Simulation summary

Formula  Space group  Case  Theory  Remark  Defect formation energy [eV]
Rh2Pt  Pnma  point defect V(Pt) (q = 0), 24-atom simulation cell, Rh-rich chemical potentials  r2SCAN+SOC  doubtful: it includes the strain energy of another functional's geometry  1.71
LaRuGe  P4/nmm  point defect V(Ru) (q = 0), 24-atom simulation cell, with respect to the elemental phases  HSE06  doubtful: it includes the strain energy of another functional's geometry  1.84
Pb6SnSe4Te3  Cm  neutral Pb vacancy (site 1 of 6), 42-atom cell, from the pure elements  PBEsol  -  1.94
InGa2AlAs4  I-4  point defect V(Ga) (q = 0) (site 1 of 2), 32-atom simulation cell, with respect to the elemental phases  HSE06  doubtful: it includes the strain energy of another functional's geometry  4.31
SrAuBi  F-43m  point defect V(Sr) (q = 0), 24-atom simulation cell, with respect to the elemental phases  GAM  -  1.77
AgCu2GaS4  Pmn2_1  point defect Ag(Ga) (q = 0), 32-atom simulation cell, with respect to the elemental phases  HSE06  doubtful: it includes the strain energy of another functional's geometry  3.31
BaSrCu2S2F2  P4mm  neutral Cu vacancy, 32-atom cell, from the pure elements  HSE06  doubtful: it includes the strain energy of another functional's geometry  1.16
Sr3CaFe4O12  Amm2  point defect V(O) (q = 0) (site 5 of 5), 40-atom simulation cell, with respect to the elemental phases  PBEsol  -  1.84
SrMgPt2Zn  I-4m2  point defect Zn(Pt) (q = 0), 25-atom simulation cell, with respect to the elemental phases  r2SCAN  -  1.51
Ba2Pt3Ga  Pmm2  point defect V(Ba) (q = 0) (next to 4 Ga and 8 Pt), 24-atom simulation cell, with respect to the elemental phases  PBEsol  -  3.75
Ge4Si3  I-4m2  point defect V(Ge) (q = 0) (site 5 of 5), 70-atom simulation cell, Si-rich chemical potentials  PBEsol  -  2.43
Ti6ZnAs2  P31m  point defect Ti(Zn) (q = 0), 54-atom simulation cell, with respect to the elemental phases  PBEsol  -  1.11
Na3GaF6  R-3  neutral Na vacancy (site 1 of 2), 30-atom cell, from the pure elements  SevenNet-0 (machine-learned potential)  -  4.86
Al3GaSb3As  R3m  neutral Ga vacancy, 32-atom cell, from the pure elements  PBEsol  -  2.55
MoRh7  Fm-3m  neutral Rh vacancy (next to 2 Mo and 10 Rh), 32-atom cell, Mo-rich  MACE-MPA-0 (machine-learned potential)  -  2.02
TaNb7As3P5  C2  point defect Nb(As) (q = 0) (next to 6 Nb), 32-atom simulation cell, with respect to the elemental phases  PBEsol  -  4.41
Ga5As4Sb  I-4  neutral Sb interstitial, 40-atom cell, from the pure elements  MACE-MPA-0 (machine-learned potential)  -  3.30
B5PAs2Sb2  Imm2  point defect V(Sb) (q = 0) (site 1 of 2), 50-atom simulation cell, with respect to the elemental phases  MACE-MPA-0 (machine-learned potential)  -  2.76
CsK2Cu3Sb2  R-3m  point defect V(Cs) (q = 0), 32-atom simulation cell, with respect to the elemental phases  PET-OMat-S (machine-learned potential)  -  1.23
Cs2ZrBr5I  I4mm  point defect Li(i) (q = 0), 36-atom simulation cell, with respect to the elemental phases  PBEsol  -  -0.71
PbAl2ZrO6  R3  point defect Zr(Pb) (q = 0), 70-atom simulation cell, with respect to the elemental phases  MACE-MPA-0 (machine-learned potential)  -  -3.35
LaNbO4  P2_1  point defect V(O) (q = 0) (site 1 of 4), 24-atom simulation cell, with respect to the elemental phases  PBEsol  -  5.53
La3Y3ScSe8  R-3m  neutral La vacancy, 30-atom cell, from the pure elements  PET-OMat-S (machine-learned potential)  -  1.65
In5Ga3Se4S4  P1  point defect V(Se) (q = 0) (site 4 of 4), 32-atom simulation cell, with respect to the elemental phases  LDA  doubtful: it includes the strain energy of another functional's geometry  2.10